* TiPtS$_4$ (space group P2/m): r2SCAN+D3(BJ) lattice constant a 5.641 Å, lattice constant b 3.485 Å, lattice constant c 5.829 Å, density 5.381 g/cm³, mean distance to the nearest neighbour 2.403 Å, β of the conventional cell 91.40 °
* ordered SnS$_{0.5}$Se$_{0.5}$ (space group Pmn2$_1$), +1% biaxial strain in the (010) plane: rev-vdW-DF2 lattice constant a 4.152 Å, lattice constant b 11.46 Å, lattice constant c 4.459 Å, density 5.455 g/cm³, mean distance to the nearest neighbour 2.712 Å, shortest distance from Sn to its first shell of neighbours 2.639 Å